Calculated properties

* VW4Mo (C2/m): r²SCAN calculated band gap with spin-orbit coupling 0.00 eV
* MnAuZn6 (P4/mmm): r²SCAN calculated band gap with spin-orbit coupling 0.00 eV
* Ba2NiSn6 (P-3m1): r²SCAN calculated band gap with spin-orbit coupling 0.00 eV
* Sc2W4Ge3C3 (C2/c): r²SCAN calculated band gap with spin-orbit coupling 0.00 eV
* BaSrAuGe3 (Fmmm): r²SCAN calculated band gap with spin-orbit coupling 0.00 eV
* NbV2Pt8 (C2/m): r²SCAN calculated band gap with spin-orbit coupling 0.00 eV
* Ba2Au2Bi3 (C2/m): r2SCAN+rVV10 calculated band gap with spin-orbit coupling 0.00 eV
* Pd3Bi2As2 (P2_1/c): HSE06 calculated band gap with spin-orbit coupling 0.00 eV
* Pd3BiSb2 (Cmcm): r²SCAN calculated band gap with spin-orbit coupling 0.00 eV
* Zr5Te (C2/m): r²SCAN calculated band gap with spin-orbit coupling 0.00 eV
* V6AuSn (Amm2): r²SCAN calculated band gap with spin-orbit coupling 0.00 eV
* Hf2IrGa2 (P4/mnc): r²SCAN calculated band gap with spin-orbit coupling 0.00 eV
* HfGeSe (P4/nmm): HSE06 calculated band gap with spin-orbit coupling 0.00 eV
* Cu2MgSbSe4 (I-42m): r2SCAN+rVV10 calculated band gap with spin-orbit coupling 0.00 eV
* antimony phosphide (SbP) (C2/m): r2SCAN+rVV10 calculated band gap with spin-orbit coupling 0.00 eV
* VIr2Al8 (Immm): r²SCAN calculated band gap with spin-orbit coupling 0.00 eV
* TbPdSn (Pnma): r²SCAN (remark: 4f levels left out) calculated band gap with spin-orbit coupling 0.00 eV
* BaCuAuP (P4/nmm): r²SCAN calculated band gap with spin-orbit coupling 0.00 eV
* Y5BiSe4 (C2/m): HSE06 calculated band gap with spin-orbit coupling 0.00 eV
* KMnUS3 (Cmcm): r²SCAN calculated band gap with spin-orbit coupling 0.00 eV
* K4ZnPu3O12 (Im-3m): r2SCAN+U calculated band gap with spin-orbit coupling 1.08 eV
* MnIrO4 (Cmmm): r2SCAN+U calculated band gap with spin-orbit coupling 0.00 eV
* Ti2Fe2RhPtGa2 (P-4m2): r²SCAN calculated band gap with spin-orbit coupling 0.00 eV
* Ca3PdSn3Bi2 (P-62m): HSE06 calculated band gap with spin-orbit coupling 0.00 eV